crystal  system  theory  remark  result
amorphous InGaZnO4  Zn atom (bonded to 5 O; 3.82 Å from the defect) at an O vacancy holding one H (charge +1; as H on metal; the missing O was bonded to 3 In and 1 Ga; nearest metals In at 1.9 Å, In at 2.1 Å, Ga at 2.4 Å, In at 2.4 Å and Ga at 3.3 Å)  r2SCAN  not checked against measurements; a learned potential made the glass; includes a lasting rearrangement of the glass; without the cell's charged background, about 0.2 eV higher per unit of positive charge; with the core hole its sign may differ  initial-state Zn 1s binding energy relative to the average for zinc in the defect-free film -0.43 eV; initial-state Zn 1s core-level binding energy shift relative to the same atom in the defect-free structure -0.01 eV
oxidative addition RuH2(PF3)3(g) + H2(g) → RuH4(PF3)3(g)  -  PBE0-D3(BJ)//ωB97X-D3(BJ)  the same calculation in ωB97M-V missed its lab check on activation energies  enthalpy of the singlet transition state for step 2 of 2 relative to the separated reactants at 298 K -65.3 kJ mol⁻¹
Ti-site vacancy at the Si/Ti-terminated surface of the FeB-type TiSi(001) slab  lowest-energy termination, no surface reconstruction  PBEsol + transition-state theory with r²SCAN vibrations  the same calculation in r2SCAN missed its lab check on pure metals' adatoms; a lower path may exist; this ideal face wouldn't be stable in equilibrium  log10 D_defect (cm²/s) at 300 °C, ⊥ [010] -23.9; base-10 logarithm of the surface mass-transport coefficient δD in cm³ s⁻¹ across [010] at 100 °C, stoichiometric material -55.6; base-10 logarithm of the surface mass-transport coefficient δD in cm³ s⁻¹ across [010] at 300 °C, stoichiometric material -38.5; base-10 logarithm of the surface mass-transport coefficient δD in cm³ s⁻¹ across [010] at 400 °C, stoichiometric material -33.7
dissociative electron capture by gaseous BrF4 to give BrF3 + F⁻  -  ωB97M-V//ωB97X-D3(BJ)  not checked against measurements  E_th (thermochemical, 0 K) -2.27 eV
non-crystalline In–Ga–Zn oxide with [In]:[Ga]:[Zn] = 3:1:2  In atom (bonded to 6 O; 3.45 Å from the defect) at interstitial H (charge -1; as a hydroxyl; nearest metals Zn at 2.3 Å, Zn at 2.5 Å, In at 2.6 Å, In at 2.6 Å and In at 2.9 Å)  HSE06 on r²SCAN geometries  such values missed their lab check, which had only other elements; a learned potential made the glass; it may ionize in a larger cell; metals trap two of the electrons, and in HSE06 such forms are almost never as stable as charge +1  ¹¹⁵In nuclear quadrupole coupling constant (C_Q) -200 MHz
ZrO2:Ca (Pca2₁, 3.12% cation-site substitution, 1.56% of O sites vacant for charge balance)  (111) thin film, +3% epitaxial strain, one Zr31CaO63 SQS supercell, lowest unconstrained path found for ferroelectric switching of 32 f.u.  HSE06 on r²SCAN+rVV10 geometries  not checked against measurements  energy barrier for polarization reversal 8.5 meV per formula unit
silver at a Σ = 7 (111) twist boundary in an fcc copper bicrystal  1 solute atom per 1.16 nm²  r2SCAN  this method missed its lab check  solute segregation energy to the lowest-energy site from a substitutional site in bulk Cu (negative if bound) -0.18 eV
O interstitial in a metal–insulator–metal stack of amorphous Al2O3 with W(110) electrodes  interface #1, 2.2 Å from the electrode's outermost atomic layer, 8.8×10¹³/cm²  HSE06  one site in one model; another form of the defect shifts it differently; includes a wider rearrangement of the stack; only its sign was checked against measurements  electron barrier shift (positive for an increase in effective work function) 0.46 eV
non-crystalline In–Ga–Zn oxide with [In]:[Ga]:[Zn] = 2:1:3  O vacancy (charge +1; the missing O was bonded to 2 In and 1 Zn; nearest metals In at 2.1 Å, In at 2.3 Å, Zn at 2.3 Å, In at 3.0 Å and In at 3.2 Å)  HSE06  not checked against measurements; a learned potential made the glass  E_q − ½(E_(q−1) + E_(q+1)) (> 0: charge state q never stable) 0.19 eV
F on O's site in amorphous Ga2O3  at an O site originally bonded to Ga at 1.86 Å, Ga at 1.86 Å, Ga at 1.91 Å  HSE06 (relaxed in HSE06)  a learned potential made the glass; not checked against measurements; one site in one model; includes a lasting rearrangement of the glass  (+/-) charge transition level below the CBM 0.40 eV
clean Si(001)-2×1, calculated in a cell of four dimers  reaction AsH3(g) → AsH2* + H* (dissociative adsorption) at the two atoms of one dimer (bare Si and bare Si), 1.18 nm² cell  r²SCAN+rVV10  -  d(As–Si) at the TS (bond formed) 2.40 angstrom; d(H–Si) at the TS (bond formed) 2.15 angstrom; R(As-H) in the transition-state geometry, bond broken 1.63 angstrom; lower-bound estimate of the transition structure's imaginary frequency 844 cm⁻¹
the reaction CH3CCHCCH2* → CH2CCHCCH2* + H* on Ni/Si-terminated NiSi(111)  -  harmonic transition-state theory on rev-vdW-DF2  this method missed its lab check on barriers  lg(k_fwd/s⁻¹) at 200 °C 2.8; lg(k_fwd/s⁻¹) at 300 °C 4.5; lg(k_fwd/s⁻¹) at 400 °C 5.7; log10 of the reverse rate constant in s⁻¹ at 300 °C, per site at unit coverages 3.4